Calculated properties

Formula	Space group	Functional	Remark	Electron effective mass [m₀]
TiMnRhGe	F-43m	TASK	-	2.76
GeHfO8Si2	Cmmm, no. 65	r²SCAN	-	0.50
Ca2Cl5Rb	Immm, no. 71	SCAN+rVV10	-	0.90
At4CsFr3	Im-3m, no. 229	r²SCAN	-	0.22
Se2SnZn	P63mc, no. 186	rVV10	doubtful: the gap is so narrow that the bands may be inverted	0.27
Cs4Au2SbAs	Amm2	r²SCAN+rVV10+SOC	-	0.44
Au2SiTe3	Cmc21, no. 36	rVV10	-	0.29
BrI5IrLiRb2	Cm, no. 8	GGA-PBEsol	-	0.80
Al4S2SeTe3	P1, no. 1	r²SCAN	-	0.39
Cd5S2Se2Te	I-4m2, no. 119	r²SCAN	-	0.11
RbIrF6 (rubidium hexafluoroiridate(V))	R-3m, no. 166	r²SCAN	doubtful	6.93
GaInMg4N8Sb2	Pm, no. 6	r²SCAN	-	0.18
As4Ga5In2P3	R3m, no. 160	HSE	-	0.08
BaO3PtSr	C2/m, no. 12	r²SCAN+rVV10	-	0.42
AsCaClMg	R-3m, no. 166	rVV10	-	0.41
SrP2O6 (strontium metaphosphate)	C2/m, no. 12	r²SCAN+D3(BJ)-ATM	-	0.48
Cd2ZrO4	Imma	r²SCAN+D3(BJ)	-	0.33
Br2ICl	C2/m	rVV10	-	1.72
BrCl3CsNa2Rb	Cm, no. 8	GGA-PBEsol	-	0.40
MnZnS2	P-4m2	MGGAC	-	0.31
BaSnF4	Amm2	PBEsol+D3	-	0.54
Al4CuInO8	R3m, no. 160	HSEsol	-	0.37
AlAuTe2	R-3m, no. 166	MS-PBEl	-	0.28
Cd5S2Te3	Imm2	optB88-vdW	doubtful: the gap is so narrow that the bands may be inverted	0.06